DFT results

PET-OMat-S (machine-learned potential) predicts that VWTa3C5 (R3m, rhombohedral) has an average volume per atom of 10.7 Å3/atom.
MACE-MPA-0 (machine-learned potential) gives elpasolite ScLiK2F6 (P = 6 GPa) an isotropic shear modulus μ (Hill approximation) of 36.28 GPa, a polycrystalline Young's modulus (Hill) of 92.10 GPa, an elastic stiffness c11 of 111.4 GPa, an elastic stiffness c12 of 44.12 GPa, an elastic stiffness c44 of 38.14 GPa and a VRH Poisson's ratio of 0.269.
SevenNet-0 (machine-learned potential) predicts that Pb2HfTiO6 (P4mm) has an isotropic shear modulus μ (Hill approximation) of 42.98 GPa, a polycrystalline Young's modulus (Hill) of 112.7 GPa, an energy difference ΔE with respect to the P4/mmm phase of -39.76 meV atom⁻¹, a VRH Poisson's ratio of 0.311, a longitudinal wave velocity of the polycrystalline aggregate of 4.220 km/s and a v_t (polycrystal) of 2.209 km/s.
PET-OMat-S (machine-learned potential) gives NbNi9Zn2 (P4/mmm) a formation enthalpy of -0.20 eV/atom.
LAK gives ZrSnCa2O6 (Fm-3m, cubic) an average volume per atom of 13.7 Å3/atom.
DFT-PBE predicts that Al3PAs2 (Imm2, orthorhombic) (remark: doubtful) has a m_e* of 0.33 m0.
DFT-PBE gives MnRhAsBi (P3m1, trigonal) a ρ of 9.186 g/cc, an average nearest-neighbour interatomic distance of 2.610 Å, a cell parameter a of 4.044 Å, a unit-cell edge length c of 5.639 Å and a mean Mn-site bond distance (CN = 7) of 2.745 Å.
GW (G0W0 from PBEsol) gives BiCoZr (F-43m, cubic) a calculated band gap of 1.19 eV.